DFT results

Pb3CdSn2Te3Se3 [Amm2] | DFT-PBEsol | density 7.510 g/cm³ | mean distance to the nearest neighbour 2.959 Å | lattice constant a 6.156 Å | lattice constant b 6.224 Å | lattice constant c 18.37 Å | mean distance from Te to its 6 nearest neighbours 3.115 Å
In4PAs3 [Pmm2] | DFT-PBEsol | density 5.390 g/cm³ | mean distance to the nearest neighbour 2.595 Å | lattice constant a 4.270 Å | lattice constant b 8.555 Å | lattice constant c 6.030 Å | mean distance from As to its 4 nearest neighbours 2.632 Å
MgCdSn2Si4O12 [C2] | DFT (r2SCAN) | density 4.572 g/cm³ | mean distance to the nearest neighbour 1.740 Å | lattice constant a 10.34 Å | lattice constant b 9.140 Å | lattice constant c 5.415 Å | β of the conventional cell 105.5 °
ZnCdBi4O12 [Pm] | DFT (r2SCAN) | density 8.065 g/cm³ | mean distance to the nearest neighbour 2.102 Å | lattice constant a 5.438 Å | lattice constant b 7.940 Å | lattice constant c 5.750 Å | β of the conventional cell 90.42 °
BaSrZr2O6 [Cmcm] | DFT (r2SCAN) | density 5.793 g/cm³ | mean distance to the nearest neighbour 2.225 Å | lattice constant a 8.303 Å | lattice constant b 8.366 Å | lattice constant c 8.309 Å | mean distance from Zr to its 6 nearest neighbours 2.103 Å
Al5GaNP2As3 [Cm] | DFT (r2SCAN) | density 3.539 g/cm³ | mean distance to the nearest neighbour 2.235 Å | lattice constant a 14.14 Å | lattice constant b 3.843 Å | lattice constant c 9.077 Å | β of the conventional cell 105.9 °
Hf3VO8 [C222] | DFT-PBEsol | density 7.616 g/cm³ | mean distance to the nearest neighbour 1.982 Å | lattice constant a 5.527 Å | lattice constant b 10.18 Å | lattice constant c 5.535 Å | mean distance from Hf to its 6 nearest neighbours 2.063 Å
L12 Fe3Ni [Pm-3m] | DFT-PBE | density 8.099 g/cm³ | mean distance to the nearest neighbour 2.541 Å | lattice constant a 3.593 Å | mean distance from Ni to its 12 nearest neighbours 2.541 Å | mean distance from Fe to its 12 nearest neighbours 2.541 Å
Ti2TaVGe4Si4 [C222] | DFT (r2SCAN) | density 6.917 g/cm³ | mean distance to the nearest neighbour 2.549 Å | lattice constant a 8.403 Å | lattice constant b 8.607 Å | lattice constant c 4.850 Å | mean distance from Ta to its 10 nearest neighbours 2.744 Å
HfZr7C3N5 [Cm] | DFT (r2SCAN) | density 7.743 g/cm³ | mean distance to the nearest neighbour 2.287 Å | lattice constant a 11.33 Å | lattice constant b 6.545 Å | lattice constant c 5.662 Å | β of the conventional cell 109.5 °
Hf2TiZr3N4 [Cm] | DFT-PBEsol | density 9.034 g/cm³ | mean distance to the nearest neighbour 2.164 Å | lattice constant a 15.52 Å | lattice constant b 3.195 Å | lattice constant c 5.450 Å | β of the conventional cell 91.81 °
LaBi3Se4 [Pm-3m] | DFT (LDA) | density 8.068 g/cm³ | mean distance to the nearest neighbour 3.030 Å | lattice constant a 6.061 Å | mean distance from Bi to its 6 nearest neighbours 3.030 Å
MgCd2ZnS3O [Pm] | DFT-PBE | density 4.044 g/cm³ | mean distance to the nearest neighbour 2.252 Å | lattice constant a 6.452 Å | lattice constant b 3.956 Å | lattice constant c 6.864 Å | β of the conventional cell 90.35 °
YGa2AlN4 [P2/m] | DFT-PBE | density 5.925 g/cm³ | mean distance to the nearest neighbour 2.081 Å | lattice constant a 5.316 Å | lattice constant b 3.184 Å | lattice constant c 5.388 Å | β of the conventional cell 106.9 °
GeSn3O8 [R3m] | DFT-PBEsol | density 2.894 g/cm³ | mean distance to the nearest neighbour 1.832 Å | lattice constant a 6.072 Å | lattice constant c 30.01 Å | mean distance from Sn to its 4 nearest neighbours 1.909 Å
Tl2Te5 [I4/m] | DFT-PBEsol | density 7.431 g/cm³ | mean distance to the nearest neighbour 2.910 Å | lattice constant a 7.965 Å | lattice constant c 7.374 Å | mean distance from Tl to its 4 nearest neighbours 2.894 Å
Co4AlFe3 [Im-3m] | DFT-PBE | density 7.715 g/cm³ | mean distance to the nearest neighbour 2.468 Å | lattice constant a 5.700 Å | mean distance from Fe to its 8 nearest neighbours 2.468 Å | mean distance from Al to its 8 nearest neighbours 2.468 Å
LaGa6 [P4/nbm] | DFT-PBEsol | density 6.763 g/cm³ | mean distance to the nearest neighbour 2.581 Å | lattice constant a 5.971 Å | lattice constant c 7.676 Å | mean distance from Ga to its 5 nearest neighbours 2.697 Å; vs expt.: a = 6.094, c = 7.692 Å (Ga6Pu type)
Ca6SnGeO2 [Fm-3m] | DFT-PBEsol | density 3.639 g/cm³ | mean distance to the nearest neighbour 2.561 Å | lattice constant a 9.460 Å | mean distance from Sn to its 12 nearest neighbours 3.345 Å | mean distance from Ge to its 12 nearest neighbours 3.345 Å
Zn6Te2S3Se [Pmm2] | DFT-PBEsol | density 5.074 g/cm³ | mean distance to the nearest neighbour 2.410 Å | lattice constant a 4.003 Å | lattice constant b 4.004 Å | lattice constant c 16.80 Å | mean distance from S to its 4 nearest neighbours 2.360 Å
TiZrO4 [P4/nbm] | DFT-PBEsol | density 5.419 g/cm³ | mean distance to the nearest neighbour 1.913 Å | lattice constant a 5.060 Å | lattice constant c 4.861 Å | mean distance from Ti to its 4 nearest neighbours 1.859 Å; vs expt.: TiZrO4 (orthorhombic, Pbcn): density = 5.15 g/cm³ (theoretical density from unit cell)
HfZrGeTiO8 [P2] | DFT-PBE | density 5.587 g/cm³ | mean distance to the nearest neighbour 1.946 Å | lattice constant a 5.477 Å | lattice constant b 5.494 Å | lattice constant c 5.790 Å | β of the conventional cell 117.9 °
InGa3N4 [Pm-3m] | DFT-PBEsol | density 7.613 g/cm³ | mean distance to the nearest neighbour 2.180 Å | lattice constant a 4.360 Å | mean distance from Ga to its 6 nearest neighbours 2.180 Å | mean distance from In to its 6 nearest neighbours 2.180 Å
HfGeSi2N4O2 [P1] | DFT-PBE | density 4.707 g/cm³ | mean distance to the nearest neighbour 1.742 Å | lattice constant a 5.182 Å | lattice constant b 5.527 Å | lattice constant c 5.530 Å | mean distance from Ge to its 4 nearest neighbours 1.829 Å
SbAsNb2O8 [Pm] | PBE+D3(BJ) | density 4.670 g/cm³ | mean distance to the nearest neighbour 1.884 Å | lattice constant a 6.239 Å | lattice constant b 3.936 Å | lattice constant c 7.391 Å | β of the conventional cell 90.28 °
Y3As2P [Immm] | DFT-PBEsol | density 5.347 g/cm³ | mean distance to the nearest neighbour 2.833 Å | lattice constant a 4.028 Å | lattice constant b 5.703 Å | lattice constant c 12.10 Å | mean distance from As to its 6 nearest neighbours 2.863 Å
LuAlO3 (LuAP) [I4/mcm] | DFT-PBE | density 8.196 g/cm³ | mean distance to the nearest neighbour 1.967 Å | lattice constant a 5.223 Å | lattice constant c 7.425 Å | mean distance from Lu to its 12 nearest neighbours 2.631 Å; vs expt.: LuAlO3 (perovskite, Pnma): density = 8.34 g/cm³ (single crystal)
HgZnSnSeS3 [P1] | DFT-PBEsol | density 5.415 g/cm³ | mean distance to the nearest neighbour 2.388 Å | lattice constant a 5.632 Å | lattice constant b 5.668 Å | lattice constant c 6.631 Å | mean distance from S to its 3 nearest neighbours 2.435 Å
AlBN2 [Amm2] | r²SCAN+rVV10 | density 2.579 g/cm³ | mean distance to the nearest neighbour 1.549 Å | lattice constant a 6.174 Å | lattice constant b 8.439 Å | lattice constant c 4.880 Å | mean distance from B to its 3 nearest neighbours 1.489 Å
HfThSi2O8 [I-4m2] | DFT (r2SCAN) | density 6.792 g/cm³ | mean distance to the nearest neighbour 1.737 Å | lattice constant a 6.889 Å | lattice constant c 6.127 Å | mean distance from Th to its 8 nearest neighbours 2.371 Å | mean distance from Hf to its 8 nearest neighbours 2.242 Å
HfPt2S5Te [Cm] | r²SCAN+D3(BJ) | density 7.365 g/cm³ | mean distance to the nearest neighbour 2.435 Å | lattice constant a 18.25 Å | lattice constant b 3.603 Å | lattice constant c 5.879 Å | β of the conventional cell 92.23 °
Cd2TeS [P-4m2] | DFT-PBEsol | density 5.458 g/cm³ | mean distance to the nearest neighbour 2.620 Å | mean distance from S to its 4 nearest neighbours 2.567 Å | mean distance from Te to its 4 nearest neighbours 2.777 Å